With PET-OMAD-S (machine-learned potential), we obtain for As2BSc4 [I4/mmm] a modulus of rigidity (Hill average) of 51.11 GPa, a Young's modulus (Voigt–Reuss–Hill average) of 127.3 GPa, an elastic stiffness c11 of 185.6 GPa, an elastic stiffness c12 of 13.06 GPa, an elastic stiffness c13 of 36.17 GPa and an elastic stiffness c33 of 213.8 GPa.
Calculations on Hf2TiO [Cc] (on the lattice of Hf2ZrO) with MACE-MPA-0 (machine-learned potential) yield a modulus of rigidity (Hill average) of 49.41 GPa, a Young's modulus (Voigt–Reuss–Hill average) of 129.5 GPa, a Voigt-Reuss-Hill Poisson ratio ν_VRH of 0.310, a speed of sound (longitudinal, polycrystalline) of 4.245 km/s, a polycrystalline transverse sound velocity of 2.227 km/s and an elastic Debye temperature θD of 285.4 K.